Computed values

When CdZnNF(11-20) (P3m1, no. 156) (6.8 Å thick film) is calculated with PBEsol, the average nearest-neighbor distance is 2.028 angstrom, the slab thickness between the outermost nuclei is 5.449 angstrom and the minimum nearest-neighbour distance is 1.878 angstrom.
When a neutral aluminum monovacancy (site 3 of 6) in Al3N2P (P3m1, no. 156) (36 atoms per supercell) is calculated with r²SCAN, the DOS near EF (about ±0.4 eV) is 0.164 states/eV per atom.